Calculated properties

SevenNet-l3i5 (machine-learned potential) gives NbAlBa$_{2}$O$_{6}$ (space group Fm$\bar{3}$m, cubic) a bulk elastic modulus of 160 GPa.

r2SCAN+SOC predicts that InAu2Al (space group P4/mmm) has a formation energy per atom of -0.10 eV per atom.